Simulation summary

crystal & space group & method & result \\
\hline
Fe2CoPtNi8 & P2/m & HSE & DOS near EF (about ±0.4 eV) 0.328 states/eV per atom; DOS spin polarization near EF -40.96 %; largest local magnetic moment (spin contribution) 3.394 Bohr magnetons \\
La2NiAu2 & C2/m & r²SCAN & unit-cell parameter a 11.28 Å; b-axis lattice constant 4.028 Å; lattice parameter c 11.86 Å; calculated density 10.02 g cm⁻³; mean distance to the closest neighbouring atom 2.741 Å; β (conventional cell) 116.1 ° \\
ZrPt2S6 & C2/m & rVV10 & effective mass of electrons 0.81 mₑ \\
Sr3TaTi2O9 & P-3m1 & r²SCAN & DOS near EF (about ±0.4 eV) 0.205 states/eV per atom \\